Simulation summary

crystal & symmetry & method & result \\
\hline
KInTe$_{2}$ & I4/mcm & HSE06 & calculated minimum direct band gap 2.02 eV \\
RbAlF$_{4}$ & P4/mbm & r2SCAN0 & calculated band gap 10.96 eV \\
SrCu$_{3}$Sn$_{4}$O$_{12}$ & Im$\bar{3}$ & r2SCAN & mass per unit volume 6.89 g/cc; decomposition energy (negative if stable) 21 meV atom⁻¹; E$_{coh}$ 4.70 eV per atom \\
FeRuO$_{4}$ & P2$_{1}$/c & r2SCAN+U & magnetic moment 0.00 μB/atom \\
La$_{2}$NiMoO$_{6}$ & P2$_{1}$/c & r2SCAN & mean atomic volume 12.6 A^3/atom \\
Na$_{2}$La$_{2}$SnSe$_{5}$ & C2/m & r2SCAN+rVV10 & calculated minimum direct band gap 0.64 eV \\
K$_{3}$Pd$_{4}$F$_{12}$ & P4/mmm & r2SCAN & magnetic moment 0.00 μB/atom \\
RbBi$_{2}$F$_{7}$ & Cmm2 & HSE06 & calculated band gap 5.47 eV \\